First-principles data

MS-PBEl gives Ca6NiSb2 in P-62m, #189 (remark: doubtful: it includes the strain energy of another functional's geometry) a formation energy of -0.5 eV per atom.